{"compound": "Li2NiCuO4", "space_group": "P2/m", "system": "neutral O vacancy (3-fold site), 32-atom cell", "method": "DFT-PBEsol", "remark": "doubtful", "net spin magnetic moment per cell [μ_B]": 1.359}
{"compound": "In₂PAs (010) surface", "space_group": "Cm", "system": "thickness t = 6.3 Å", "method": "DFT-PBEsol", "valence band maximum below the vacuum level [eV]": 5.06}
{"compound": "TiMn₂S₆", "space_group": "P3̄m1", "system": "neutral sulfur vacancy defect (site 2 of 3), 36-atom host supercell, chemical potentials taken from the elemental phases", "method": "DFT (LDA)", "remark": "doubtful: it includes the strain energy of another functional's geometry", "energy of formation [eV]": 2.10}
{"compound": "Ag₅Al₇", "space_group": "Pm", "method": "optB88-vdW", "N(E) within ~0.4 eV of EF [states/eV per atom]": 0.300}
{"compound": "Ti₂V₂W₃", "space_group": "R3̄m", "system": "neutral vanadium on the tungsten site (8-fold site), simulation box of 28 atoms", "method": "SOGGA", "N(E) within ~0.4 eV of EF [states/eV per atom]": 1.378}
{"compound": "Co₅Al₂Ga₄", "space_group": "Imm2", "method": "DFT-r2SCAN", "E_form [eV/atom]": -0.32}
{"compound": "V₃CoNi₂ (110) surface", "space_group": "P4/mmm", "system": "thickness t = 8.9 Å", "method": "HISS", "theoretical bandgap [eV]": 0.00}
{"compound": "In2GaPAs2", "space_group": "P3m1", "system": "neutral Ga vacancy (next to 3 As and 1 P), 48-atom cell", "method": "DFT (LDA)", "remark": "doubtful: the moment doesn't fit the electron count, so bands are partly filled on this k-mesh", "net spin magnetic moment per cell [μ_B]": 0.529, "max. atomic spin moment ms [μ_B]": 0.125}
{"compound": "Mg2Y3Ag", "space_group": "P4/mmm", "method": "DFT-r2SCAN", "a-axis length [Å]": 3.734, "lattice parameter c [Å]": 11.31}
{"compound": "cadmium diarsenide (CdAs₂)", "space_group": "P2₁/c", "system": "(001) surface, thickness t = 8.2 Å", "method": "DFT-r2SCAN", "remark": "doubtful: the cells may differ in a second way, such as a distortion that only some of them made, so their differences needn't come from the stated change", "valence band maximum below the vacuum level [eV]": 4.71}
{"compound": "Zr2V3Mn", "space_group": "R-3m", "system": "Nb substituting for Zr, 1 in 8", "method": "mTASK", "N(E) within ~0.4 eV of EF [states/eV per atom]": 0.938}
{"compound": "TiSe₂O₆", "space_group": "R3", "system": "scandium dopant on a titanium site, sublattice concentration 1/4", "method": "rVV10", "theoretical largest gap near EF [eV]": 2.145, "theoretical energy gap between occupied and unoccupied states [eV]": 0.000}